First-principles data

When a SiO2(100) [P4_32_12]/hexagonal CdSe(0001)A junction is calculated with r2SCAN+rVV10, the W_sep is 1.75 J/m², the shortest interatomic distance across the interface is 2.15 Å and the interface dipole potential step ΔV is 2.87 eV.

We ran r2SCAN with HSE06 band edges on Bi deposited on GaP(110) (remark: this method failed a lab check: a barrier's change between two contacts on one III–V crystal; this method failed a lab check: a barrier's change between two nitrides or other such compounds on Si or Ge) and found that its electron barrier height is 1.39 eV and its hole barrier height is 0.849 eV.

When a PtGe2(110)/TaSe3(001) junction is calculated with r2SCAN+rVV10, the W_sep is 0.671 J/m², the shortest interatomic distance across the interface is 2.51 Å and the contact potential Vc is -1.05 eV.

When a SrCN2(01-12)/Pb2ZrTiO6(100) [perovskite (110)] junction, fit 2 is calculated with r2SCAN+rVV10, the shortest interatomic distance across the interface is 2.29 Å.